Computed values

amorphous In-Zn-O with In:Zn = 1:3, Zn atom (bonded to 4 O at 1.95 to 2.00 Å) (the lower in coupling of 2 such), no defects, quench #7 by DFT-r2SCAN (remark: such values missed their lab check; a learned potential made the glass) → quadrupole coupling C_Q of ⁶⁷Zn -6.6 MHz, field-gradient asymmetry η 0.27
amorphous Ga-Zn-O with Ga:Zn = 1:5, Zn atom (bonded to 4 O; to 5 O without the defect; 2.40 Å from the defect) at an O vacancy (charge 0; the missing O was bonded to 5 Zn; nearest metals Zn at 1.9 Å, Zn at 2.0 Å, Zn at 2.1 Å, Zn at 2.4 Å and Zn at 2.6 Å) by LAK on r2SCAN geometries (remark: such values missed their lab check; a learned potential made the glass) → quadrupole coupling C_Q of ⁶⁷Zn -17.4 MHz
amorphous In-Zn-O with In:Zn = 1:5, Zn atom (neighbours O at 1.94, 1.95 and 2.02 Å; H at 1.77 Å; nearest metal Zn at 2.70 Å; 1.77 Å from the defect) at an O vacancy holding one H (charge +1; as H on metal; the missing O was bonded to 4 Zn; nearest metals Zn at 1.9 Å, Zn at 1.9 Å, Zn at 2.1 Å, Zn at 2.6 Å and Zn at 3.2 Å) by HSE06 on r2SCAN geometries (remark: such values missed their lab check; a learned potential made the glass) → quadrupole coupling C_Q of ⁶⁷Zn 20.3 MHz, field-gradient asymmetry η 0.04
amorphous In-Zn-O with In:Zn = 1:2, Zn atom (bonded to 4 O; 3.83 Å from the defect) at interstitial H (charge -1; as a hydroxyl; nearest metals Zn at 2.5 Å, Zn at 2.6 Å, Zn at 2.7 Å, Zn at 2.8 Å and Zn at 2.9 Å) by DFT-r2SCAN (remark: such values missed their lab check; a learned potential made the glass; it may ionize in a larger cell; metals trap two of the electrons, and in HSE06 such forms are almost never as stable as charge +1; includes a lasting rearrangement of the glass) → quadrupole coupling C_Q of ⁶⁷Zn 15.9 MHz, field-gradient asymmetry η 0.49